Calculated properties

r²SCAN gives monoclinic AuBa8PdPt2 (#10) an elastic constant (C44) of 10.9 GPa, an elastic constant (C55) of 13.3 GPa, an elastic constant (C66) of 10.0 GPa, an elastic constant (C15) of 0.4 GPa, an elastic constant (C25) of 0.9 GPa and an elastic constant (C35) of 0.7 GPa.